| Compound | Case | Functional | Remark | Bader charge on C in the ground state [e] | Q$_{Bader}$ of C (final state, incl. core-hole charge) [e] | Bader electrons gained by the adsorbate upon core-hole creation (overestimates the charge transfer) |
|---|---|---|---|---|---|---|
| amorphous SiO2 with 4.1 OH per nm² | C atom (in a molecule with no bond to the surface; bonded to 3 H and C) of intact adsorbed SiMe3(OEt), coverage 0.69 per nm² | r2SCAN on r2SCAN+rVV10 geometries | one small patch, and a learned potential made the glass; the surface is metastable, as it has a lower form | 0.05 | -1.10 | 0.05 |